Th (space group Im-3m) was studied in r²SCAN, where its Th 6d electron count per atom (filled states) equals 3.0, its occupied Th 6d band center relative to the Fermi level equals -1.27 eV, its Th 5f electron count per atom (filled states) equals 0.4 and its occupied Th 5f band center relative to the Fermi level equals -0.76 eV. Pd5SnSi (space group P4/mmm) was studied in r²SCAN, where its Si 3p electron count per atom (filled states) equals 2.8 and its occupied Si 3p band center relative to the Fermi level equals -4.22 eV. Y6C2NSe3 (space group C2/m) was studied in r²SCAN, where its Se 4p electron count per atom (filled states) equals 4.7 and its occupied Se 4p band center relative to the Fermi level equals -4.25 eV. La2MgIr3Al4 (space group P-4m2) was studied in r²SCAN, where its La 5d electron count per atom (filled states) equals 2.2, its occupied La 5d band center relative to the Fermi level equals -2.65 eV, its La 4f electron count per atom (filled states) equals 0.2, its occupied La 4f band center relative to the Fermi level equals -1.92 eV, its Ir 5d electron count per atom (filled states) equals 8.2 and its occupied Ir 5d band center relative to the Fermi level equals -2.68 eV.